1. amorphous SiO2 with 4.1 OH per nm², reaction O-H* + Zr(NMe2)4 → O-Zr(NMe2)3* + HNMe2 (Zr(NMe2)4 = tetrakis(dimethylamido)zirconium) at a full inhibitor layer of acetic acid (bound by AcOH + OH* → C2H3O2* + H2O; 3.4 per nm²), 1.45 nm² cell, gas at 10 Pa: transition-state theory on ωB97M-V//r2SCAN+rVV10 (remark: not checked against measurements; from a constrained structure, not a true saddle; one patch of a glass that a learned potential made; the slab has a lower form; with estimated vibrations) log10 of the rate constant of the reaction from the adsorbed state in s⁻¹ (250 °C) 2.3